Simulation summary

We ran r2SCAN on Gd6O12Po (R-3) and found that its net moment is 0.00 μB/atom.